Formula  Symmetry  Case  Functional  Remark  Surface energy σ [J/m²]
VCrFeSi  #216  (110)-oriented surface, d_slab = 4.0 Å  rMS-RPBEl  doubtful: it includes the strain energy of another functional's geometry  2.33